Computed values

When Ba$_{8}$NSe$_{3}$S$_{3}$ in R-3m, no. 166 is calculated with r²SCAN+rVV10, the bulk over shear modulus is 1.82, the longitudinal sound speed is 3.92 km/s, the transverse sound speed is 2.21 km/s, the mean sound speed is 2.46 km/s, the Debye temperature is 223 K and the minimum lattice thermal conductivity is 0.43 W/(m K).

We ran DFT (r2SCAN) on ZnRuCoY$_{2}$ in Imm2, no. 44 and found that its field gradient Vzz (Ru) is 8.18 ×10²¹ V/m², its field gradient's asymmetry (Ru) is 0.48, its quadrupole coupling size (Ru) is 91.0 MHz, its highest NQR line (Ru) is 26.2 MHz, its field gradient Vzz (Zn) is 7.87 ×10²¹ V/m² and its field gradient's asymmetry (Zn) is 0.68.

When UPr$_{2}$S$_{5}$ in Pnma, no. 62 is calculated with DFT (r2SCAN), the mean Bader charge (Pr) is 1.97 e, the mean Bader charge (U) is 2.14 e and the mean Bader charge (S) is -1.22 e.

We ran DFT (r2SCAN) on CoLa$_{2}$Ge in P2$_{1}$/m, no. 11 and found that its formation energy is -0.42 eV per atom.

When C$_{18}$H$_{24}$MgN$_{2}$O$_{10}$ in P-1, no. 2 is calculated with r²SCAN+rVV10 shifted to the HSE06 gap, the refractive index at long wavelengths is 1.70, the electronic permittivity is 2.89, the refractive index at 589 nm is 1.75, the birefringence at long wavelengths is 0.364, the birefringence at 589 nm is 0.420 and the Abbe number is 20.

When MoPaScO₆ in P3̄1c, No. 163 is calculated with DFT (r2SCAN), the sizes of spin moments (with spin-orbit coupling, Mo) is 0.97 μB and the net spin moment (with spin-orbit coupling) is 1.99 μB per formula unit.

We ran r²SCAN + spin-orbit coupling on MgPb$_{2}$O$_{2}$Cl$_{2}$ in C2/m, no. 12 and found that its valence spin splitting is 0.00 meV, its valence spin splitting coefficient α is 0.00 eV Å, its conduction spin splitting is 0.00 meV and its conduction spin splitting coefficient α is 0.00 eV Å.

We ran DFT (r2SCAN) on In$_{9}$Cu$_{11}$ in P2/m, no. 10 and found that its formation energy is -0.05 eV per atom.

We ran DFT (r2SCAN) on MgZrRuPt in F-43m and found that its volume is 16.5 Å³ per atom.

We ran r²SCAN+rVV10 on C$_{29}$H$_{33}$BNO$_{2}$P in P1, no. 1 and found that its field gradient Vzz (B) is 1.28 ×10²¹ V/m², its field gradient's asymmetry (B) is 0.27, its quadrupole coupling size (B) is 1.26 MHz, its highest NQR line (B) is 0.638 MHz, its field gradient Vzz (P) is -9.82 ×10²¹ V/m² and its field gradient's asymmetry (P) is 0.35.

When AuRh$_{2}$Ba$_{6}$ in C2/m, no. 12 is calculated with DFT (r2SCAN), the interband ε2 (3 eV) is 7.3 and the interband ε2 (5 eV) is 3.2.

When Mo$_{2}$TaTi in P4/mmm, no. 123 is calculated with DFT (r2SCAN), the nearest neighbours (Ta–Mo) is 2.76 Å and the nearest neighbours (Ti–Mo) is 2.76 Å.

We ran DFT (r2SCAN) on SrMg30ZnO32 in P4/mmm and found that its mean Bader charge (Sr) is 1.46 e, its mean Bader charge (Mg) is 1.74 e, its mean Bader charge (Zn) is 1.30 e and its mean Bader charge (O) is -1.72 e.

We ran DFT (r2SCAN) on AuCaSrSi$_{3}$ in Fmmm, no. 69 and found that its mean interband ε2 from 800 to 2500 nm is 15.

We ran DFT (r2SCAN) on BeKP in C2/m, no. 12 and found that its formation energy is -0.59 eV per atom.

We ran DFT (r2SCAN) on BiPd$_{5}$ in Cmme, no. 67 and found that its mean interband ε2 from 800 to 2500 nm is 54.